Sc$_2$Fe$_3$Co (R$\bar{3}$m), (0001) facet by r2SCAN => WF 3.09 eV
Lu2InSi2 (P4/mbm), (201) surface by r2SCAN => WF 4.03 eV
B11 TiCu, (110) facet by r2SCAN => WF 4.46 eV
HfTi3N4 (P63/mmc), (0001) surface by r2SCAN => WF 5.20 eV